First-principles data

| Compound | Method | Remark | Activation barrier relative to the adsorbed reactant [eV] | E_a,app (from the gas-phase reactant) [eV] |
|---|---|---|---|---|
| splitting of Al(CH3)2F* into Al(CH3)F* and CH3* on the RuAl(100) surface with aluminum as the outermost layer | rev-vdW-DF2 | this method missed its lab check; the saddle has no imaginary mode on a rigid slab | 0.70 | -1.21 |